Relaxed structures from a DFT study of a Ge dangling bond (backed by two Ge and one O) near the interface of Al2O3 on Ge(001)

They can include metastable forms and reference structures, such as a clean host or a free molecule. Learned potentials proposed many of the starting structures, and made any amorphous part.

A reaction's end (Al52Ge96H6O91), relaxed in r2SCAN:
245
Lattice="11.3521 0 0 0 11.3521 0 0.9681 0.4424 29.8057" pbc="T T T"
O 8.508 8.763 0.102
Ge 4.429 4.2 0.456
Ge 2.088 1.972 0.584
Ge 5.133 10.474 0.594
Ge 7.528 1.383 0.728
Ge 10.635 4.854 0.739
Ge 1.096 6.532 0.796
Ge 7.472 7.443 0.842
Ge 9.875 9.706 0.886
Ge 3.389 0.284 1.915
Ge 6.003 2.912 1.911
Ge 3.121 5.737 1.925
Ge 0.337 3.044 1.974
Ge 8.876 5.837 2.086
Ge 0.261 8.462 2.063
Ge 8.832 0.063 2.248
Ge 5.932 8.759 2.155
Ge 1.788 10.094 3.235
Ge 10.344 1.544 3.436
Ge 7.376 4.385 3.367
Ge 4.5 7.205 3.385
Ge 4.675 1.574 3.512
Ge 1.819 4.325 3.481
Ge 10.218 7.216 3.619
Ge 7.431 10.001 3.638
Ge 0.418 0.115 4.81
Ge 8.838 2.967 4.801
Ge 5.974 5.811 4.809
Ge 3.113 8.659 4.786
Ge 6.022 0.127 4.946
Ge 3.207 2.937 4.916
Ge 0.352 5.746 4.881
Ge 8.846 8.622 5.03
Ge 1.779 1.516 6.306
Ge 7.456 1.563 6.303
Ge 4.6 4.403 6.287
Ge 10.253 4.357 6.268
Ge 1.727 7.235 6.267
Ge 7.379 7.181 6.324
Ge 4.549 10.041 6.26
Ge 10.312 10.094 6.295
Ge 8.877 0.146 7.712
Ge 0.313 2.945 7.684
Ge 6.014 2.978 7.702
Ge 3.163 5.82 7.681
Ge 8.84 5.771 7.697
Ge 0.321 8.636 7.709
Ge 5.967 8.642 7.694
Ge 3.179 11.447 7.715
Ge 4.596 1.536 9.122
Ge 10.271 1.558 9.141
Ge 1.732 4.387 9.099
Ge 7.441 4.369 9.122
Ge 4.562 7.232 9.111
Ge 10.235 7.212 9.129
Ge 1.74 10.05 9.109
Ge 7.413 10.064 9.102
Ge 3.118 2.927 10.519
Ge 6.015 5.818 10.476
Ge 11.675 5.802 10.549
Ge 3.13 8.633 10.515
Ge 8.806 8.637 10.54
Ge 0.349 11.484 10.513
Ge 8.833 2.955 10.553
Ge 6.037 11.503 10.555
Ge 4.582 4.388 11.826
Ge 4.536 10.073 11.884
Ge 10.247 10.108 11.89
Ge 1.71 1.516 12.013
Ge 7.46 1.555 12.027
Ge 10.275 4.342 11.961
Ge 7.369 7.209 11.966
Ge 1.718 7.265 11.979
Ge 5.949 3.034 13.313
Ge 3.194 5.773 13.258
Ge 8.848 5.777 13.332
Ge 5.889 8.665 13.314
Ge 11.637 8.759 13.354
Ge 3.159 11.425 13.399
Ge 8.972 11.508 13.424
Ge 11.572 2.858 13.462
Ge 1.817 4.311 14.637
Ge 7.372 10.09 14.609
Ge 4.662 1.488 14.735
Ge 10.206 7.307 14.696
Ge 7.456 4.331 14.775
Ge 4.48 7.212 14.758
Ge 1.645 10.155 14.915
Ge 10.131 1.633 15.15
Ge 11.778 5.876 15.832
Ge 6.463 0.492 15.985
Ge 6.263 6.063 15.987
Ge 8.566 8.578 16.04
Ge 3.112 2.789 16.1
Ge 2.775 8.364 16.153
Ge 7.923 2.486 16.366
Ge 0.566 0.442 16.559
O 7.469 7.241 16.677
O 1.502 7.057 16.83
H 11.052 5.18 16.995
O 1.768 1.908 17.081
O 6.357 3.143 17.366
O 9.093 9.508 17.393
H 5.971 11.529 17.386
O 3.574 9.151 17.458
O 3.57 3.558 17.641
O 5.767 5.854 17.713
O 8.688 2.335 18.046
O 11.695 11.002 18.075
O 6.465 9.159 18.189
Al 5.231 4.232 18.389
Al 6.581 7.355 18.542
Al 1.828 3.145 18.562
Al 0.983 6.764 18.591
Al 4.772 9.195 18.683
O 1.665 5.088 18.813
Al 7.025 2.417 18.967
O 11.396 3.058 18.963
Al 8.32 9.38 18.994
O 5.745 1.295 19.225
O 1.254 8.336 19.185
O 10.738 6.217 19.327
O 8.117 7.583 19.394
Al 11.676 9.785 19.376
Al 9.849 2.226 19.515
O 5.031 7.686 19.557
O 6.592 3.96 19.724
O 4.346 4.781 19.819
O 10.041 9.173 19.843
O 4.432 10.412 19.919
Al 11.188 4.581 20.018
O 7.665 10.665 20.053
O 2.476 3.004 20.213
Al 5.985 11.318 20.239
O 8.084 1.89 20.329
Al 2.691 4.917 20.335
Al 9.77 7.44 20.327
O 10.233 0.698 20.527
O 9.746 3.745 20.656
O 1.336 10.711 20.681
Al 5.602 4.43 21.13
O 2.933 6.566 21.085
Al 3.072 10.491 21.079
Al 4.502 7.497 21.246
Al 8.531 0.321 21.335
O 1.038 4.955 21.285
Al 11.584 0.445 21.629
Al 8.378 3.135 21.576
O 5.639 6.135 21.677
O 11.151 7.375 21.728
O 8.758 6.976 21.809
Al 2.695 2.388 21.865
Al 1.376 6.6 21.936
O 3.411 0.654 22.038
O 3.479 8.988 21.967
O 6.202 11.527 22.018
O 4.538 3.304 22.052
O 6.213 8.527 22.086
O 0.917 1.911 22.288
O 7.244 4.222 22.326
Al 7.051 6.998 22.264
O 8.781 1.69 22.554
O 8.455 10.354 22.666
Al 4.858 0.617 23.12
Al 10.011 7.102 23.058
Al 6.709 9.891 23.086
O 11.199 10.867 23.107
O 2.542 3.241 23.486
O 1.702 6.691 23.599
Al 3.798 9.054 23.719
Al 4.273 3.464 23.804
O 7.376 6.461 23.938
O 5.048 10.366 23.882
Al 0.838 2.711 24.007
Al 9.694 10.254 23.973
Al 7.094 4.607 24.081
O 10.362 5.794 24.248
O 9.943 8.451 24.181
Al 8.816 1.864 24.261
O 4.427 7.609 24.345
O 4.816 1.863 24.354
O 10.242 2.926 24.42
O 5.289 4.804 24.46
Al 0.974 10.869 24.494
O 7.342 2.801 24.593
O 2.489 9.943 24.586
Al 12.111 5.918 24.742
O 7.109 9.142 24.81
O 1.197 1.204 24.963
O 8.983 11.607 24.985
O 0.86 4.226 25.185
Al 9.902 4.415 25.415
Al 4.899 6.353 25.388
Al 7.624 7.494 25.355
O 11.152 10.066 25.562
O 8.124 4.751 25.688
Al 10.687 8.245 25.952
O 6.531 0.435 26.102
O 3.569 0.525 26.219
Al 5.061 1.499 26.177
O 12.002 6.966 26.169
Al 6.373 10.023 26.209
Al 7.22 3.308 26.34
Al 3.179 10.103 26.301
O 6.314 6.92 26.45
O 9.005 7.652 26.422
Al 2.016 1.39 26.591
O 2.768 3 26.607
O 3.799 5.823 26.658
Al 8.323 11.73 26.716
O 5.485 3.2 26.751
O 2.815 8.44 26.897
O 8.388 2.198 27.005
Al 0.944 3.818 26.967
O 4.85 9.728 27.005
O 10.45 4.046 27.062
O 1.632 10.947 27.21
Al 2.186 6.751 27.259
O 7.855 10.002 27.294
O 11.915 2.135 27.444
Al 11.194 10.595 27.413
O 9.927 0.428 27.534
Al 3.686 4.2 27.462
O 10.655 8.934 27.655
Al 10.103 2.29 27.763
O 1.876 5.016 27.849
Al 8.919 8.705 27.936
H 5.062 11.407 28.063
O 5.095 1.025 28.191
Al 6.365 6.83 28.258
Al 3.842 8.628 28.412
H 4.185 1.212 28.512
O 6.257 5.181 28.845
O 2.476 7.371 28.947
O 7.946 7.509 28.914
O 5.176 7.75 29.038
Al 2.057 11.056 28.977
O 2.589 1.363 29.059
H 11.042 4.993 29.17
H 5.778 10.098 29.18
O 11.701 10.828 29.297
O 4.026 3.693 29.355
O 3.27 9.969 29.391
O 9.649 2.556 29.464
O 7.454 0.577 29.789

A reaction's end (Al52Ge96H6O91), relaxed in r2SCAN:
245
Lattice="11.3521 0 0 0 11.3521 0 0.9681 0.4424 29.8057" pbc="T T T"
O 6.59 0.18 0.14
O 8.507 8.752 0.072
Ge 4.398 4.22 0.483
Ge 2.028 1.99 0.575
Ge 5.011 10.862 0.592
Ge 7.606 1.494 0.788
Ge 10.572 4.919 0.763
Ge 1.071 6.564 0.813
Ge 7.411 7.487 0.821
Ge 9.854 9.711 0.879
Ge 5.994 2.971 1.945
Ge 3.089 5.765 1.949
Ge 0.292 3.092 1.959
Ge 5.774 8.862 1.99
Ge 3.299 0.461 2.072
Ge 8.821 5.914 2.113
Ge 0.234 8.498 2.09
Ge 8.862 0.105 2.265
Ge 1.742 10.149 3.281
Ge 7.349 4.45 3.4
Ge 4.472 7.278 3.356
Ge 10.343 1.596 3.464
Ge 1.769 4.361 3.489
Ge 7.332 10.051 3.542
Ge 4.667 1.7 3.605
Ge 10.182 7.266 3.643
Ge 8.813 3.009 4.814
Ge 5.941 5.888 4.812
Ge 3.089 8.702 4.794
Ge 0.391 0.171 4.852
Ge 5.999 0.168 4.948
Ge 0.317 5.79 4.895
Ge 3.167 3.033 4.973
Ge 8.769 8.697 4.985
Ge 1.764 1.564 6.337
Ge 7.429 1.603 6.309
Ge 10.228 4.396 6.281
Ge 4.571 4.492 6.315
Ge 7.355 7.241 6.323
Ge 1.696 7.281 6.272
Ge 4.527 10.083 6.266
Ge 10.25 10.144 6.286
Ge 3.163 0.133 7.728
Ge 8.845 0.192 7.725
Ge 0.288 2.987 7.701
Ge 5.983 3.027 7.7
Ge 8.814 5.818 7.695
Ge 3.131 5.884 7.708
Ge 0.273 8.681 7.696
Ge 5.943 8.686 7.702
Ge 4.578 1.576 9.129
Ge 10.248 1.594 9.15
Ge 1.711 4.426 9.111
Ge 7.418 4.408 9.119
Ge 10.212 7.248 9.131
Ge 4.542 7.282 9.126
Ge 1.708 10.084 9.101
Ge 7.39 10.102 9.111
Ge 11.68 0.163 10.514
Ge 3.097 2.959 10.525
Ge 5.992 5.851 10.477
Ge 3.1 8.673 10.517
Ge 8.785 8.669 10.543
Ge 6.018 0.186 10.561
Ge 8.81 2.99 10.553
Ge 11.652 5.836 10.555
Ge 4.568 4.414 11.827
Ge 4.514 10.104 11.883
Ge 10.233 10.133 11.891
Ge 1.692 1.541 12.015
Ge 7.445 1.582 12.029
Ge 10.257 4.368 11.962
Ge 7.351 7.234 11.965
Ge 1.703 7.291 11.982
Ge 5.937 3.058 13.311
Ge 3.177 5.793 13.258
Ge 8.828 5.798 13.329
Ge 5.867 8.685 13.308
Ge 11.624 8.781 13.355
Ge 3.144 11.45 13.4
Ge 8.955 11.527 13.424
Ge 11.555 2.879 13.462
Ge 1.808 4.322 14.637
Ge 7.358 10.099 14.603
Ge 4.66 1.503 14.726
Ge 10.197 7.318 14.686
Ge 7.455 4.334 14.773
Ge 4.474 7.22 14.756
Ge 1.645 10.163 14.916
Ge 10.131 1.635 15.153
Ge 11.766 5.885 15.824
Ge 6.455 0.499 15.98
Ge 6.259 6.061 15.98
Ge 8.557 8.58 16.024
Ge 3.113 2.795 16.093
Ge 2.772 8.366 16.152
Ge 7.936 2.479 16.36
Ge 0.571 0.439 16.559
O 7.469 7.237 16.664
O 1.496 7.059 16.822
H 11.038 5.192 16.989
O 1.774 1.905 17.075
O 6.372 3.131 17.362
O 9.098 9.508 17.373
H 5.951 11.539 17.378
O 3.571 9.137 17.465
O 3.583 3.546 17.637
O 5.775 5.842 17.708
O 8.703 2.322 18.042
O 11.711 10.989 18.071
O 6.47 9.145 18.18
Al 5.247 4.217 18.386
Al 6.594 7.341 18.533
Al 1.841 3.134 18.559
Al 0.994 6.746 18.582
Al 4.779 9.169 18.68
O 1.685 5.074 18.8
Al 7.043 2.399 18.962
O 11.41 3.044 18.962
Al 8.342 9.362 18.977
O 5.766 1.27 19.213
O 1.269 8.313 19.188
O 10.748 6.194 19.313
O 8.135 7.566 19.374
Al 11.695 9.768 19.37
Al 9.866 2.205 19.514
O 5.051 7.664 19.558
O 6.608 3.94 19.718
O 4.362 4.752 19.821
O 10.058 9.152 19.822
O 4.451 10.383 19.919
Al 11.196 4.564 20.016
O 7.692 10.643 20.032
O 2.489 2.989 20.212
Al 6.011 11.287 20.215
O 8.103 1.866 20.324
Al 2.705 4.905 20.326
Al 9.781 7.421 20.31
O 10.261 0.675 20.524
O 9.761 3.723 20.658
O 1.357 10.684 20.677
Al 5.618 4.395 21.128
O 2.952 6.554 21.072
Al 3.091 10.455 21.08
O 1.052 4.948 21.272
Al 4.526 7.475 21.252
Al 8.549 11.644 21.324
Al 11.613 0.423 21.629
Al 8.399 3.102 21.579
O 5.646 6.097 21.682
O 11.161 7.362 21.703
O 8.77 6.944 21.792
Al 2.724 2.364 21.858
Al 1.392 6.6 21.911
O 3.44 0.627 22.017
O 3.504 8.964 21.987
O 6.25 11.5 21.991
O 4.569 3.259 22.056
O 6.235 8.483 22.078
O 0.955 1.88 22.297
O 7.252 4.182 22.322
Al 7.067 6.949 22.26
O 8.821 1.653 22.543
O 8.493 10.313 22.646
Al 10.029 7.069 23.034
Al 4.896 0.573 23.074
Al 6.751 9.841 23.079
O 11.26 10.853 23.121
O 2.57 3.225 23.481
O 1.706 6.692 23.576
Al 3.843 9.027 23.743
Al 4.293 3.419 23.808
O 7.395 6.401 23.926
Al 9.748 10.216 23.941
O 5.101 10.336 23.856
Al 0.885 2.673 24.02
Al 7.106 4.552 24.084
O 10.378 5.75 24.208
O 9.987 8.421 24.156
O 4.814 1.794 24.331
Al 8.868 1.817 24.251
O 10.291 2.878 24.41
O 4.431 7.551 24.354
O 5.3 4.739 24.508
Al 1.031 10.869 24.523
O 7.377 2.734 24.557
O 2.571 9.98 24.612
Al 12.126 5.887 24.703
O 7.135 9.072 24.79
O 1.303 1.195 25.004
O 9.047 11.555 24.958
O 0.882 4.207 25.17
Al 7.638 7.427 25.345
Al 9.923 4.378 25.383
Al 4.889 6.302 25.419
O 11.21 10.024 25.56
O 8.147 4.685 25.664
Al 10.71 8.212 25.914
Al 5.166 1.428 26.092
O 11.999 6.928 26.129
O 6.589 11.703 26.101
Al 6.413 9.952 26.21
Al 7.294 3.209 26.317
Al 3.225 10.101 26.335
O 3.694 0.532 26.442
O 6.338 6.834 26.446
O 9.041 7.573 26.387
Al 2.091 1.401 26.682
O 2.763 3.047 26.654
O 3.763 5.838 26.71
Al 8.403 11.652 26.681
O 5.643 2.967 26.805
O 8.493 2.117 26.928
Al 0.908 3.808 26.948
O 2.735 8.454 26.91
O 4.873 9.53 26.887
O 10.447 4.028 27.036
O 7.964 9.925 27.208
O 1.666 10.951 27.21
Al 2.117 6.787 27.26
O 11.929 2.128 27.444
Al 11.245 10.528 27.413
Al 3.472 4.299 27.603
O 10.702 8.858 27.633
O 9.981 11.715 27.556
Al 10.137 2.243 27.755
O 1.778 5.046 27.868
Al 8.975 8.616 27.904
Al 6.398 6.747 28.248
Al 3.872 8.556 28.352
H 4.537 11.124 28.697
O 5.342 11.664 28.796
O 6.276 5.125 28.88
O 7.988 7.432 28.888
H 6.847 9.784 28.905
O 2.479 7.356 28.957
O 5.181 7.657 29.016
Al 2.093 11.032 28.982
O 2.503 1.352 29.115
H 6.355 9.267 29.125
H 10.989 5.065 29.188
O 3.367 9.961 29.295
O 11.75 10.72 29.288
O 9.674 2.598 29.435
O 3.951 3.756 29.377

A reaction's end (Al52Ge96H6O91), relaxed in r2SCAN:
245
Lattice="11.3521 0 0 0 11.3521 0 0.9681 0.4424 29.8057" pbc="T T T"
O 6.411 0.261 0.034
O 8.544 8.712 0.095
Ge 4.559 3.897 0.318
Ge 2.029 1.986 0.495
Ge 5.037 10.487 0.537
Ge 7.621 1.364 0.836
Ge 10.626 4.856 0.787
Ge 1.177 6.457 0.83
Ge 7.48 7.411 0.844
Ge 9.946 9.615 0.885
Ge 3.355 0.336 1.894
Ge 3.22 5.566 1.861
Ge 6.13 2.934 2.024
Ge 0.304 3.001 1.969
Ge 8.889 5.853 2.138
Ge 0.334 8.406 2.079
Ge 5.865 8.729 2.056
Ge 8.894 11.307 2.265
Ge 1.792 10.115 3.236
Ge 4.457 7.163 3.334
Ge 10.328 1.524 3.452
Ge 4.674 1.592 3.507
Ge 1.811 4.296 3.456
Ge 7.418 4.427 3.46
Ge 10.236 7.233 3.643
Ge 7.366 9.967 3.586
Ge 0.411 0.109 4.821
Ge 8.849 2.955 4.84
Ge 5.959 5.847 4.822
Ge 3.117 8.65 4.763
Ge 6.001 0.115 4.924
Ge 3.193 2.935 4.915
Ge 0.356 5.725 4.873
Ge 8.809 8.625 5.011
Ge 1.726 7.227 6.249
Ge 1.783 1.504 6.311
Ge 7.437 1.544 6.298
Ge 10.274 4.345 6.283
Ge 4.589 4.405 6.279
Ge 7.378 7.18 6.338
Ge 4.55 10.021 6.252
Ge 10.285 10.091 6.283
Ge 8.866 0.141 7.712
Ge 0.326 2.933 7.695
Ge 6.001 2.971 7.691
Ge 3.158 5.819 7.677
Ge 8.843 5.758 7.695
Ge 0.305 8.624 7.687
Ge 5.968 8.639 7.701
Ge 3.18 11.428 7.709
Ge 4.59 1.527 9.116
Ge 10.266 1.55 9.137
Ge 1.736 4.384 9.102
Ge 7.435 4.356 9.113
Ge 4.559 7.226 9.107
Ge 10.233 7.203 9.124
Ge 1.729 10.035 9.093
Ge 7.41 10.061 9.107
Ge 3.118 2.919 10.517
Ge 8.829 2.946 10.546
Ge 6.011 5.808 10.467
Ge 11.673 5.795 10.546
Ge 3.121 8.625 10.505
Ge 8.805 8.628 10.536
Ge 0.346 11.473 10.503
Ge 6.033 11.5 10.554
Ge 4.584 4.378 11.82
Ge 4.528 10.066 11.874
Ge 10.248 10.098 11.883
Ge 1.705 1.507 12.005
Ge 7.458 1.548 12.024
Ge 10.271 4.333 11.954
Ge 7.365 7.199 11.956
Ge 1.717 7.256 11.975
Ge 3.193 5.763 13.25
Ge 5.95 3.028 13.31
Ge 8.843 5.767 13.322
Ge 5.884 8.656 13.301
Ge 11.638 8.751 13.349
Ge 3.156 11.419 13.392
Ge 8.971 11.497 13.414
Ge 11.569 2.85 13.455
Ge 1.817 4.301 14.631
Ge 7.369 10.08 14.596
Ge 4.662 1.481 14.726
Ge 4.48 7.2 14.748
Ge 10.204 7.294 14.681
Ge 7.459 4.321 14.77
Ge 1.647 10.148 14.911
Ge 10.135 1.617 15.141
Ge 11.774 5.866 15.82
Ge 6.467 0.486 15.972
Ge 6.264 6.053 15.978
Ge 8.567 8.566 16.02
Ge 3.114 2.781 16.095
Ge 2.776 8.353 16.142
Ge 7.942 2.472 16.352
Ge 0.569 0.433 16.556
O 7.469 7.233 16.668
O 1.494 7.053 16.817
H 11.049 5.173 16.987
O 1.768 1.903 17.079
O 6.367 3.141 17.361
O 9.103 9.495 17.371
H 5.972 11.512 17.368
O 3.571 9.123 17.459
O 3.576 3.547 17.637
O 5.77 5.847 17.708
O 8.699 2.327 18.038
O 11.701 11 18.077
O 6.467 9.151 18.18
Al 5.237 4.222 18.378
Al 6.591 7.345 18.527
Al 1.831 3.141 18.555
Al 0.983 6.757 18.575
Al 4.774 9.173 18.675
O 1.673 5.084 18.794
Al 7.033 2.409 18.952
O 11.4 3.053 18.967
Al 8.338 9.366 18.971
O 5.757 1.277 19.201
O 1.257 8.324 19.183
O 10.74 6.207 19.317
O 8.128 7.572 19.376
Al 11.683 9.778 19.372
Al 9.855 2.215 19.514
O 5.051 7.676 19.565
O 6.598 3.945 19.727
O 4.354 4.778 19.809
O 10.048 9.163 19.828
O 4.441 10.39 19.914
Al 11.184 4.575 20.014
O 7.69 10.649 20.027
O 2.479 3.007 20.21
Al 6.007 11.29 20.196
O 8.093 1.877 20.315
Al 2.695 4.922 20.314
Al 9.771 7.433 20.311
O 10.249 0.693 20.539
O 9.743 3.739 20.657
O 1.341 10.696 20.686
Al 5.6 4.429 21.12
O 2.938 6.575 21.06
Al 3.078 10.475 21.073
O 1.044 4.959 21.267
Al 4.505 7.498 21.251
Al 8.528 11.661 21.323
Al 11.604 0.443 21.64
Al 8.37 3.123 21.566
O 5.631 6.126 21.693
O 11.154 7.38 21.711
O 8.754 6.976 21.799
Al 2.698 2.399 21.863
Al 1.381 6.607 21.91
O 3.427 0.66 21.996
O 3.493 8.992 21.997
O 6.25 11.528 21.968
O 4.529 3.32 22.053
O 6.225 8.518 22.101
O 0.947 1.899 22.315
O 7.228 4.199 22.333
Al 7.052 6.984 22.268
O 8.784 1.674 22.539
O 8.481 10.344 22.665
Al 4.89 0.605 23.025
Al 10.013 7.112 23.037
Al 6.743 9.87 23.105
O 11.257 10.904 23.153
O 2.546 3.257 23.502
O 1.729 6.675 23.569
Al 4.265 3.476 23.801
Al 3.831 9.077 23.756
O 5.092 10.39 23.85
O 7.371 6.436 23.936
Al 0.869 2.692 24.044
Al 9.745 10.256 23.953
Al 7.085 4.589 24.086
Al 8.852 1.823 24.242
O 10.361 5.793 24.2
O 9.974 8.466 24.16
O 4.823 1.839 24.277
O 10.271 2.883 24.398
O 4.412 7.61 24.394
O 7.366 2.742 24.572
O 5.278 4.766 24.55
O 2.571 10.039 24.635
Al 1.029 10.937 24.567
Al 12.108 5.937 24.704
O 7.115 9.108 24.831
O 9.015 11.573 24.983
O 1.298 1.257 25.072
O 12.154 4.249 25.178
Al 9.935 4.398 25.355
Al 7.614 7.453 25.365
Al 4.849 6.349 25.456
O 8.15 4.712 25.639
O 11.199 10.075 25.58
Al 10.677 8.278 25.918
Al 5.182 1.414 25.98
O 11.981 7.029 26.087
O 6.575 11.693 26.152
Al 7.348 3.236 26.304
Al 6.408 9.94 26.281
O 3.707 0.611 26.445
O 9.017 7.636 26.402
Al 3.22 10.174 26.365
O 6.309 6.877 26.463
O 2.709 3.162 26.711
O 3.679 5.929 26.722
Al 8.392 11.652 26.722
Al 2.111 1.48 26.803
O 5.702 2.896 26.805
O 4.85 9.604 26.95
O 8.458 2.114 26.99
Al 12.173 3.85 26.956
O 10.369 4.024 27.032
O 2.701 8.559 26.98
O 1.681 10.997 27.227
Al 2.052 6.912 27.261
O 7.902 9.947 27.335
Al 11.262 10.56 27.442
O 11.902 2.181 27.512
O 10.694 8.898 27.647
O 9.977 11.725 27.57
Al 3.256 4.481 27.682
Al 10.11 2.248 27.799
O 1.599 5.183 27.822
Al 8.969 8.644 27.957
H 5.671 2.692 28.159
Al 6.383 6.793 28.278
Al 3.865 8.613 28.431
O 6.26 5.123 28.752
O 7.99 7.436 28.913
H 5.639 10.496 28.946
O 2.592 1.368 28.964
O 2.524 7.332 28.971
O 5.231 7.766 29.047
Al 2.135 11.04 28.998
O 5.696 2.526 29.219
H 10.971 4.991 29.247
O 11.773 10.767 29.308
H 6.438 1.879 29.395
O 3.716 3.946 29.389
O 9.641 2.547 29.482
O 3.314 9.934 29.454
